With scalar-relativistic r²SCAN, we obtain for an isolated pair of neutral Al and Pt atoms (lowest electronic state found, the interaction energy over the bare nuclei's repulsion) (remark: not checked against measurements; lacks spin-orbit coupling, which matters here) a screening function at r = 1.5 Å of 0.000771, a screening function at r = 1.6 Å of 0.000297, a screening function at r = 1.8 Å of -0.000283 and a screening function at r = 2 Å of -0.000555.
With B2GP-PLYP-D3(BJ)//ωB97X-D3(BJ), we obtain for dissociative electron attachment to gas-phase HfCl2(OH) yielding HfCl(OH)⁻ + Cl (remark: not checked against measurements) a thermodynamic energy threshold E_thr at 0 K of 4.39 eV.
With optB88-vdW//rev-vdW-DF2, we obtain for HN(CH3)2 adsorbed on Ni/Si-terminated NiSi(111) (remark: the same calculation in rev-vdW-DF2 missed its lab check) an adsorption energy E_ads (negative = bound) of -1.55 eV and a formation energy referenced to gas-phase CH4, NH3 and H2 of 0.33 eV.
With rev-vdW-DF2, we obtain for the reaction MoH2(Cp)* → MoH2* + (Cp)* on Mo(111) a Mo–C distance in the transition state, breaking bond of 3.19 Å, an absolute value of the transition-state imaginary frequency, frozen slab of 100 cm^-1, a q_Bader(ads) at the TS of -1.45 e and a zero-point energy correction to the forward activation energy of -0.17 eV.